DFT results

Q: What does DFT (r2SCAN) give for Ce4O10Th (I4/m)?
A: The theoretical lowest direct bandgap including spin-orbit interaction is 2.07 eV.

Q: What does DFT (r2SCAN) give for HfRh2Sb2Ti (Pm)?
A: The theoretical lowest direct bandgap including spin-orbit interaction is 1.10 eV.

Task: estimate the r2SCAN+rVV10 result for LiRbSe3Sn (P2_1/m).
Answer: theoretical lowest direct bandgap including spin-orbit interaction 1.05 eV

Task: estimate the r2SCAN+rVV10 result for Cs2Se4Te (C2/m).
Answer: theoretical lowest direct bandgap including spin-orbit interaction 1.31 eV

Q: What does r2SCAN+rVV10 give for ScPaTe4 (P2/m)?
A: The theoretical lowest direct bandgap including spin-orbit interaction is 0.80 eV.

Q: What does r2SCAN+rVV10 give for Ag2CuI3 (Cmc21)?
A: The theoretical lowest direct bandgap including spin-orbit interaction is 1.35 eV.

Q: What does r2SCAN+rVV10 give for Ba3CaSr2Te6 (C2/m)?
A: The theoretical lowest direct bandgap including spin-orbit interaction is 1.80 eV.

Q: What does DFT (r2SCAN) give for O8PbSnV2 (C2/m)?
A: The theoretical lowest direct bandgap including spin-orbit interaction is 3.30 eV.

Task: estimate the r2SCAN+rVV10 result for Ge2IBr3 (C2/m).
Answer: theoretical lowest direct bandgap including spin-orbit interaction 2.20 eV

Q: What does DFT (r2SCAN) give for BiNaO3Sr (P2_1/m)?
A: The theoretical lowest direct bandgap including spin-orbit interaction is 2.56 eV.

Task: estimate the r2SCAN+rVV10 result for BiCl6NaZn (P-31c).
Answer: theoretical lowest direct bandgap including spin-orbit interaction 3.38 eV

Q: What does DFT (r2SCAN) give for NaO4PRa (P3m1)?
A: The theoretical lowest direct bandgap including spin-orbit interaction is 5.14 eV.